First-principles data

aqueous Ti-O scission with HBr as the etching species (Ti(OH)<sub>3</sub>-OTi(OH)<sub>3</sub> cluster for TiO<sub>2</sub>), 3 additional explicit water molecules, 1 M preassociated etchant, incoming ligand binds to the metal first by ωB97M-V/SMD//B3LYP-D4 (remark: this method missed its lab check; the metal has fewer neighbors than in many solids, so may react far more easily than its film; the metal may hold too few waters; ωB97M-V's barriers on metals are below measured ones; forms with a further bridge, which can be much lower, were left out) => effective activation Gibbs energy at 25 °C (maximum rise above the lowest preceding minimum, reactants included) 54.9 kJ/mol, log10 of the per-bond transition state theory rate in s⁻¹ at 25 °C with 1 M preformed etchant complex 3.2
the aqueous cleavage of the Si-O bond of SiH(OSiH3)2-OSiH3 (a cluster model of hydrogen silsesquioxane) by H3PO4, 3 further explicit waters, etchant at 1 mol/L, associative path by ωB97M-V/SMD//B3LYP-D4 (remark: this method missed its lab check) => effective activation Gibbs energy at 25 °C (maximum rise above the lowest preceding minimum, reactants included) 76.9 kJ/mol, log₁₀(k<sub>TST</sub>/s⁻¹) per bond (25 °C, [etchant] = 1 M) -0.7, log10 k<sub>Eyring</sub> (second order, per bond, k in L mol⁻¹ s⁻¹, dilute limit, 25 °C) -0.7
aqueous Ge-Si scission with HF as the etching species (GeF<sub>3</sub>-SiH<sub>3</sub> cluster for SiGe), microsolvated by 3 extra waters, 1 mol/L etchant, associative route, not the most favorable path found by r2SCAN-D4/SMD//B3LYP-D4 (remark: this method missed its lab check; ωB97M-V's barriers for Ge and SiGe are far above those from measured etch rates) => effective activation Gibbs energy at 25 °C (maximum rise above the lowest preceding minimum, reactants included) 153.1 kJ/mol
Si–O bond scission in Si(CH<sub>3</sub>)<sub>2</sub>(OH)–OSi(OH)<sub>3</sub> (low-k SiCOH cluster model) by HF together with H<sub>3</sub>O⁺ in water, microsolvated by 3 additional H2O, c(preassociated etchant) = 1 mol/L, competing associative path, not the lowest path found by LC-ωPBE-D3(BJ)/SMD//B3LYP-D4 (remark: this method missed its lab check) => effective activation Gibbs energy at 25 °C (maximum rise above the lowest preceding minimum, reactants included) 89.0 kJ/mol
Si-O scission by HOAc (aqueous, SiO<sub>2</sub> modeled as the cluster Si(OH)<sub>3</sub>-OSi(OH)<sub>3</sub>), associative attack at 1 molar etchant, with 3 more water molecules included explicitly by r2SCAN-D4/SMD//B3LYP-D4 (remark: this method missed its lab check) => effective activation Gibbs energy at 25 °C (maximum rise above the lowest preceding minimum, reactants included) 68.8 kJ/mol, log₁₀(k<sub>TST</sub>/s⁻¹) per bond (25 °C, [etchant] = 1 M) 0.7
F⁻-induced Si–O scission of Si(NHSiH<sub>3</sub>)<sub>2</sub>(OH)-OSiH<sub>3</sub> (SiON cluster model) in water, associative attack at 1 molar etchant, with 3 more water molecules included explicitly by r2SCAN-D4/SMD//B3LYP-D4 (remark: this method missed its lab check) => effective activation Gibbs energy at 25 °C (maximum rise above the lowest preceding minimum, reactants included) 57.6 kJ/mol, log₁₀(k<sub>TST</sub>/s⁻¹) per bond (25 °C, [etchant] = 1 M) 2.7
cleavage of the Si–O bond by aqueous OH⁻ in the SiF<sub>3</sub>-OSi(OH)<sub>2</sub>F cluster model of SiO<sub>2</sub>, microsolvated by 3 extra waters, 1 mol/L etchant, associative route, not the most favorable path found by LC-ωPBE-D3(BJ)/SMD//B3LYP-D4 (remark: this method missed its lab check; the vibrations don't confirm a saddle) => effective activation Gibbs energy at 25 °C (maximum rise above the lowest preceding minimum, reactants included) 66.9 kJ/mol
H<sub>3</sub>O⁺-assisted Si–O cleavage by aqueous HF in Si(OH)<sub>3</sub>-OGe(OH)<sub>3</sub> (a cluster model of oxidized SiGe), associative mechanism, 3 additional explicit waters, preformed etchant complex at 1 mol/L by r2SCAN-D4/SMD//B3LYP-D4 (remark: this method missed its lab check) => effective activation Gibbs energy at 25 °C (maximum rise above the lowest preceding minimum, reactants included) 50.1 kJ/mol, log10 of the per-bond transition state theory rate in s⁻¹ at 25 °C with 1 M preformed etchant complex 4.0
Si-N bond scission by aqueous HF in Si(NHSiH<sub>3</sub>)<sub>3</sub>-NH<sub>2</sub> (a model cluster for Si3N4), associative attack at 1 molar etchant, with 3 more water molecules included explicitly by DLPNO-CCSD(T)/CBS//B3LYP-D4 plus ωB97M-V/SMD solvation (remark: this method missed its lab check; ωB97M-V's Si-N barriers are far below those from measured etch rates) => effective activation Gibbs energy at 25 °C (maximum rise above the lowest preceding minimum, reactants included) 23.2 kJ/mol, log₁₀(k<sub>TST</sub>/s⁻¹) per bond (25 °C, [etchant] = 1 M) 8.7
the aqueous cleavage of the Si-O bond of Si(OH)3-OSn(OH)3 (a cluster model of a silicate of Sn) by OH⁻, 3 further explicit waters, etchant at 1 mol/L, an alternative to the lowest path found, associative path by r2SCAN-D4/SMD//B3LYP-D4 (remark: this method missed its lab check; the metal has fewer neighbors than in many solids, so may react far more easily than its film; the metal may hold too few waters; forms with a further bridge, which can be much lower, were left out) => effective activation Gibbs energy at 25 °C (maximum rise above the lowest preceding minimum, reactants included) 93.4 kJ/mol
aqueous Ge–Ge hydrolysis of the germanium model cluster Ge(GeH<sub>3</sub>)F<sub>2</sub>–GeH<sub>3</sub>, direct mechanism in pure water, no adduct, 3 extra explicit H2O by ωB97M-V/SMD//B3LYP-D4 (remark: this method missed its lab check; ωB97M-V's barriers for Ge and SiGe are far above those from measured etch rates) => effective activation Gibbs energy at 25 °C (maximum rise above the lowest preceding minimum, reactants included) 143.7 kJ/mol, log10 of the pseudo-first-order Eyring rate constant per bond in s⁻¹ at 25 °C in pure water -12.4
the aqueous cleavage of the Si-N bond of Si(OH)2-NH in the ring Si(OH)2NH(SiH2NH) (a cluster model of silicon nitride) by HF, 3 further explicit waters, etchant at 1 mol/L, an alternative to the lowest path found, associative path by ωB97M-V/C-PCM//B3LYP-D4 (remark: this method missed its lab check; ωB97M-V's Si-N barriers are far below those from measured etch rates) => effective activation Gibbs energy at 25 °C (maximum rise above the lowest preceding minimum, reactants included) 28.9 kJ/mol
the aqueous oxidation of the Si-As bond of Si(OH)3-AsH2 (a cluster model of arsenic-doped silicon) by HO2⁻, 3 further explicit waters, etchant at 1 mol/L, multistep oxidation by ωB97M-V/SMD//B3LYP-D4 (remark: this method missed its lab check) => effective activation Gibbs energy at 25 °C (maximum rise above the lowest preceding minimum, reactants included) 40.5 kJ/mol, log₁₀(k<sub>TST</sub>/s⁻¹) per bond (25 °C, [etchant] = 1 M) 5.7, log10 k<sub>Eyring</sub> (second order, per bond, k in L mol⁻¹ s⁻¹, dilute limit, 25 °C) 8.5
F⁻-assisted hydrolysis of the Si–N bond in the silicon nitride cluster model Si(OH)<sub>3</sub>-NH<sub>2</sub> in aqueous solution, microsolvated by 3 extra waters, 1 mol/L etchant, associative route, not the most favorable path found by ωB97M-V/SMD//B3LYP-D4 (remark: this method missed its lab check; ωB97M-V's Si-N barriers are far below those from measured etch rates) => effective activation Gibbs energy at 25 °C (maximum rise above the lowest preceding minimum, reactants included) 59.8 kJ/mol
aqueous-phase Si–Ge bond scission in the SiGe model cluster SiH<sub>2</sub>(GeH<sub>3</sub>)-GeH<sub>3</sub> by H2O with the assistance of F⁻, microsolvated by 3 extra waters, 1 mol/L etchant, associative route, not the most favorable path found by PBE0-D3(BJ)/SMD//B3LYP-D4 (remark: this method missed its lab check; rough, as a constrained structure stands in for a saddle; ωB97M-V's barriers for Ge and SiGe are far above those from measured etch rates) => effective activation Gibbs energy at 25 °C (maximum rise above the lowest preceding minimum, reactants included) 98.0 kJ/mol
Si–O bond cleavage in Si(OSiH<sub>3</sub>)(OH)<sub>2</sub>-OSiH<sub>3</sub> (a cluster model of SiO<sub>2</sub>) by aqueous F⁻ in the presence of NH<sub>4</sub>⁺, microsolvated by 3 additional H2O, c(preassociated etchant) = 1 mol/L, competing associative path, not the lowest path found by ωB97M-V/C-PCM//B3LYP-D4 (remark: this method missed its lab check) => effective activation Gibbs energy at 25 °C (maximum rise above the lowest preceding minimum, reactants included) 65.2 kJ/mol
aqueous cleavage of the Si-O bond of Si(OH)2(O⁻)-OSiH3 (a cluster model of SiO2 in an alkali) by water, neat H₂O, associative path, 3 added explicit H₂O by DLPNO-CCSD(T)/CBS//B3LYP-D4 plus ωB97M-V/SMD solvation (remark: this method missed its lab check) => effective activation Gibbs energy at 25 °C (maximum rise above the lowest preceding minimum, reactants included) 55.5 kJ/mol, log10 of the pseudo-first-order Eyring rate constant per bond in s⁻¹ at 25 °C in pure water 3.1
Si-N bond scission by aqueous NH<sub>3</sub> in Si(OH)<sub>3</sub>-NHSiH<sub>3</sub> (a model cluster for Si3N4), microsolvated by 3 extra waters, 1 mol/L etchant, associative route, not the most favorable path found by ωB97M-V/C-PCM//B3LYP-D4 (remark: this method missed its lab check; ωB97M-V's Si-N barriers are far below those from measured etch rates) => effective activation Gibbs energy at 25 °C (maximum rise above the lowest preceding minimum, reactants included) 88.9 kJ/mol
F⁻-induced Si–O scission of Si(NH<sub>2</sub>)(OH)<sub>2</sub>-OSiH<sub>3</sub> (SiON cluster model) in water, associative attack at 1 molar etchant, with 3 more water molecules included explicitly by ωB97M-V/C-PCM//B3LYP-D4 (remark: this method missed its lab check) => effective activation Gibbs energy at 25 °C (maximum rise above the lowest preceding minimum, reactants included) 58.5 kJ/mol, log₁₀(k<sub>TST</sub>/s⁻¹) per bond (25 °C, [etchant] = 1 M) 2.5
the aqueous cleavage of the Ge-Si bond of Ge(SiH3)(OH)2-SiH3 (a cluster model of SiGe) by HF with HCl, 3 further explicit waters, etchant at 1 mol/L, its parts already together, associative path by PBE0-D3(BJ)/SMD//B3LYP-D4 (remark: this method missed its lab check; ωB97M-V's barriers for Ge and SiGe are far above those from measured etch rates) => effective activation Gibbs energy at 25 °C (maximum rise above the lowest preceding minimum, reactants included) 150.2 kJ/mol, log10 of the per-bond transition state theory rate in s⁻¹ at 25 °C with 1 M preformed etchant complex -13.5
aqueous Zr-O scission with HF as the etching species (Zr(OH)<sub>2</sub>F-OZr(OH)<sub>3</sub> cluster for ZrO<sub>2</sub>), 3 further explicit waters, etchant at 1 mol/L, a second alternative to the lowest path found, a path on which the metal first binds the new group by ωB97M-V/C-PCM//B3LYP-D4 (remark: this method missed its lab check; the metal has fewer neighbors than in many solids, so may react far more easily than its film; the metal may hold too few waters; ωB97M-V's barriers on metals are below measured ones; forms with a further bridge, which can be much lower, were left out) => effective activation Gibbs energy at 25 °C (maximum rise above the lowest preceding minimum, reactants included) 60.3 kJ/mol
Si–N bond cleavage by F⁻ in the silicon nitride cluster model Si(NH<sub>2</sub>)(OH)<sub>2</sub>-NHSiH<sub>3</sub> in aqueous solution, microsolvated by 3 extra waters, 1 mol/L etchant, associative route, not the most favorable path found by DLPNO-CCSD(T)/CBS//B3LYP-D4 plus ωB97M-V/SMD solvation (remark: this method missed its lab check; ωB97M-V's Si-N barriers are far below those from measured etch rates) => effective activation Gibbs energy at 25 °C (maximum rise above the lowest preceding minimum, reactants included) 76.5 kJ/mol
aqueous Ge(OH)<sub>3</sub>-H + HF<sub>2</sub>⁻ reaction (Ge-H bond broken), associative attack at 1 molar etchant, with 3 more water molecules included explicitly by DLPNO-CCSD(T)/CBS//B3LYP-D4 plus ωB97M-V/SMD solvation (remark: this method missed its lab check; ωB97M-V's barriers for Ge and SiGe are far above those from measured etch rates) => effective activation Gibbs energy at 25 °C (maximum rise above the lowest preceding minimum, reactants included) 128.3 kJ/mol, log₁₀(k<sub>TST</sub>/s⁻¹) per bond (25 °C, [etchant] = 1 M) -9.7
the aqueous cleavage of the Ge-O bond of GeH(GeH3)2-OH (a cluster model of germanium) by H2O2 (keeping its O-O bond), 3 further explicit waters, etchant at 1 mol/L, associative path by PBE0-D3(BJ)/SMD//B3LYP-D4 (remark: this method missed its lab check) => effective activation Gibbs energy at 25 °C (maximum rise above the lowest preceding minimum, reactants included) 92.4 kJ/mol, log₁₀(k<sub>TST</sub>/s⁻¹) per bond (25 °C, [etchant] = 1 M) -3.4
Si–N bond cleavage by F⁻ in the silicon nitride cluster model Si(NH<sub>2</sub>)F<sub>2</sub>-N(SiH<sub>3</sub>)<sub>2</sub> in aqueous solution, associative attack at 1 molar etchant, with 3 more water molecules included explicitly by r2SCAN-D4/SMD//B3LYP-D4 (remark: this method missed its lab check; probably overstates the barrier, as another protonated group would leave first; ωB97M-V's Si-N barriers are far below those from measured etch rates) => effective activation Gibbs energy at 25 °C (maximum rise above the lowest preceding minimum, reactants included) 62.0 kJ/mol, log₁₀(k<sub>TST</sub>/s⁻¹) per bond (25 °C, [etchant] = 1 M) 1.9
Si-N bond scission by aqueous HF in Si(NH<sub>2</sub>)<sub>2</sub>(OH)-NH<sub>2</sub> (a model cluster for Si3N4), associative attack at 1 molar etchant, with 3 more water molecules included explicitly by r2SCAN-D4/SMD//B3LYP-D4 (remark: this method missed its lab check; ωB97M-V's Si-N barriers are far below those from measured etch rates) => effective activation Gibbs energy at 25 °C (maximum rise above the lowest preceding minimum, reactants included) 24.4 kJ/mol, log₁₀(k<sub>TST</sub>/s⁻¹) per bond (25 °C, [etchant] = 1 M) 8.5
the aqueous cleavage of the Ge-H bond of GeH(SiH3)2-H (a cluster model of SiGe) by HF2⁻, 3 further explicit waters, etchant at 1 mol/L, direct path with no adduct by DLPNO-CCSD(T)/CBS//B3LYP-D4 plus ωB97M-V/SMD solvation (remark: this method missed its lab check; ωB97M-V's barriers for Ge and SiGe are far above those from measured etch rates) => effective activation Gibbs energy at 25 °C (maximum rise above the lowest preceding minimum, reactants included) 153.6 kJ/mol, log₁₀(k<sub>TST</sub>/s⁻¹) per bond (25 °C, [etchant] = 1 M) -14.1
aqueous cleavage of the Si-Si bond of SiH2(OH)-SiH2BH3⁻ (a cluster model of boron-doped silicon) by OH⁻, associative attack at 1 molar etchant, with 3 more water molecules included explicitly by ωB97M-V/C-PCM//B3LYP-D4 (remark: this method missed its lab check; continuum solvation is poor at so high a charge; B3LYP-D4 and ωB97M-V disagree, so the saddle may be misplaced) => effective activation Gibbs energy at 25 °C (maximum rise above the lowest preceding minimum, reactants included) 91.3 kJ/mol, log₁₀(k<sub>TST</sub>/s⁻¹) per bond (25 °C, [etchant] = 1 M) -3.2
hydrolytic Si–N scission by the acid H<sub>3</sub>O⁺(aq) in a Si(NH<sub>2</sub>)<sub>3</sub>-NHSiH<sub>3</sub> cluster representing silicon nitride, associative pathway, second alternative to the lowest one located, 3 additional explicit waters, etchant concentration 1 mol/L by LC-ωPBE-D3(BJ)/SMD//B3LYP-D4 (remark: this method missed its lab check; ωB97M-V's Si-N barriers are far below those from measured etch rates) => effective activation Gibbs energy at 25 °C (maximum rise above the lowest preceding minimum, reactants included) 69.1 kJ/mol
aqueous cleavage of the Si-O bond of Si(OSi(OH)3)F2-OSi(OH)3 (a cluster model of SiO2) by F⁻, microsolvated by 3 extra waters, 1 mol/L etchant, associative route, not the most favorable path found by ωB97M-V/C-PCM//B3LYP-D4 (remark: this method missed its lab check) => effective activation Gibbs energy at 25 °C (maximum rise above the lowest preceding minimum, reactants included) 60.3 kJ/mol
aqueous Si-Ge scission with HF as the etching species (SiH(GeH<sub>3</sub>)(SiH<sub>3</sub>)-GeH<sub>3</sub> cluster for SiGe), associative attack at 1 molar etchant, with 3 more water molecules included explicitly by r2SCAN-D4/SMD//B3LYP-D4 (remark: this method missed its lab check; ωB97M-V's barriers for Ge and SiGe are far above those from measured etch rates) => effective activation Gibbs energy at 25 °C (maximum rise above the lowest preceding minimum, reactants included) 107.7 kJ/mol, log₁₀(k<sub>TST</sub>/s⁻¹) per bond (25 °C, [etchant] = 1 M) -6.1
Ge–Si hydrolysis (cluster: Ge(SiH<sub>3</sub>)<sub>3</sub>-SiH<sub>3</sub>, model for: SiGe, reagent and solvent: water), alternative direct route with no adduct rather than the lowest route found, in neat water with 3 additional explicit waters by LC-ωPBE-D3(BJ)/SMD//B3LYP-D4 (remark: this method missed its lab check; ωB97M-V's barriers for Ge and SiGe are far above those from measured etch rates) => effective activation Gibbs energy at 25 °C (maximum rise above the lowest preceding minimum, reactants included) 243.7 kJ/mol